Calculated properties

ordered Si0.5Ge0.5 (P3m1); PBEsol; hole effective mass (harmonic mean over directions) 0.120 m_e